Calculated properties

| Crystal | Space group | Method | Transverse wave speed c$_{T}$ in a polycrystalline solid [km/s] | Debye temperature from elastic constants [K] |
|---|---|---|---|---|
| NbVFe$_{2}$Sb$_{2}$ | P$\bar{4}$m2 | PET-OMAD-S (machine-learned potential) | 2.521 | 332.9 |